With PBEsol, we obtain for La₇GaTi₈Sb₈O₄₈ (space group P312, #149) a formation energy from the elements of -2.56 eV per atom.
With r2SCAN, we obtain for Ruddlesden-Popper Sr₃Cr₂O₇ an average volume per atom of 12.1 Å³/atom.
Calculations on Ba3Zn2In3 (space group Cmcm) with r²SCAN+rVV10 yield a formation energy from the elements of -0.45 eV per atom.
With an optimally tuned hybrid, we obtain for Ni₂C₆P₂O₉ (space group P4̄3m, #215) a calculated energy band gap of 5.84 eV.
Calculations on Sr₅Al₉ (space group R3̄m, #166) with r2SCAN yield a mass density of 3.20 g/cm^3, a formation energy ΔEcp relative to the most competing phases of 0 meV per atom, a cohesive energy Ec of 3.25 eV per atom and a total density of states (TDOS) at EF of 0.41 per eV per atom.
Calculations on Pd₂Te₃(0001) surface (space group R3̄m, #166) with the study of adsorption in BEEF-vdW (on RPBE's structures) yield a BEEF-vdW ensemble spread of the H* binding energy of 0.24 eV, a BEEF-vdW ensemble spread of the S* binding energy of 0.15 eV and a spread of the difference between the H* and S* binding energies across the BEEF-vdW ensemble of 0.19 eV.
Calculations on MoPt2-type WPt₂ with PBEsol yield a mass density of 21.23 g/cm^3, a formation energy ΔEcp relative to the most competing phases of -78 meV per atom and a total density of states (TDOS) at EF of 0.56 per eV per atom.
With r2SCAN, we obtain for GdCd₅ (space group Cmmm, #65) an average volume per atom of 23.1 Å³/atom.
Calculations on double perovskite Ba₂ZnMoO₆ with r2SCAN yield a formation energy from the elements of -2.60 eV per atom.
Calculations on Y₅Te₇ (space group C2/m, #12) with r2SCAN yield a magnetization M of 0.00 μ_B/atom.
With learned potential, on a structure that it relaxed and DFT didn't, we obtain for HfAu₂Zn(110) surface (space group Fm3̄m, #225) a ΔE_O* (MLFF energy and relaxation, not DFT-relaxed) of -1.60 eV.
Calculations on Fe₅Ge(201) surface (space group C2/m, #12) with r2SCAN yield a surface energy of 2.18 J m-2.